DFT results

Formula & Symmetry & Case & Method & Remark & Result \\
\hline
La2ZrSe5 & Pnma & - & r2SCAN & - & net spin moment 0.0 Bohr magnetons per atom \\
alpha-Zr(HPO3)2 & P-3 & - & r2SCAN & - & E_f -2.3 eV atom⁻¹ \\
Ti2ON2 & Iba2 & substitutional aluminum impurity at the titanium site & a hydrogen-like model (on r²SCAN's band mass) & a hydrogen-like estimate & E_A − E_V 0.01 eV; energy separation between the deepest defect level and the nearest band edge 0.01 eV \\
(001) LiTiBi surface & P4/nmm & - & r²SCAN+rVV10 & - & surface formation energy 0.4 J/m² \\
Ga-doped Si (10^19.9 cm⁻³) grown at 900 °C & - & - & VASP (PBEsol) & - & log10 of the p-type carrier density in 1/cm³ 19.90; decimal logarithm of the solubility in atoms per cubic centimetre 19.88; chemical potential excess over saturation 0.00742 eV \\
K2MoO4 & Fddd & - & PBEsol & - & theoretical smallest valence-to-conduction band separation at the same k-point 4.57 eV \\
Li2Ce4N4Se3 & R3m & - & r²SCAN+rVV10 & - & cell volume per atom 18 Å3/atom \\
CsOs4P3 & P4/mmm & - & PBE & - & density 10.22 g/cm3; E_hull (compound itself excluded from the hull) 230 meV atom⁻¹; E_coh per atom 5.70 eV atom⁻¹; Fermi-level density of states 0.79 per eV per atom \\